First-principles data

| Crystal | Symmetry | Case | Theory | Result |
|---|---|---|---|---|
| Li2AgSn | F-43m, cubic | at 20 GPa | PBEsol+D3(BJ) | density of states within about 0.2 eV of the Fermi energy 0.202 states/eV per atom; average Fermi velocity 11.79 10⁵ m/s |
| BaMnSb2 | I4/mmm, tetragonal | (001) in-plane biaxial strain of +2% | PBEsol | strain component in the direction normal to (001) -1.916 % |